First-principles data

cyclo[C(C(C)(CH$_{2}$))CCHC(CH$_{3}$)(O)CHCH](ads) on Ru(10-11)
functional: rev-vdW-DF2
shortest bond from adsorbate C to surface Ru: 2.12 Å
shortest bond from adsorbate O to surface Ru: 2.09 Å
longest C-C bond length within the adsorbate: 1.53 Å
C-O bond length within the adsorbate: 1.48 Å